compound, space group, functional, result, lab value
orthorhombic Na2Ga2GeS6, Fdd2, r²SCAN, calculated minimum direct band gap 3.25 eV, band gap = 3.1 eV (orthorhombic)
monoclinic LaAl3O6, C2/c, HSE06, calculated minimum direct band gap 5.79 eV; calculated electronic band gap Eg with SOC included 5.74 eV; crystal density 4.01 g/cm3; energy above the lowest-energy combination of other phases 83 meV/atom, -
chalcopyrite CaGeN2, -, HSE06, calculated minimum direct band gap 4.00 eV, -
CaBiO3, P21/c, HSE06, calculated minimum direct band gap 2.25 eV; calculated electronic band gap Eg with SOC included 1.45 eV, -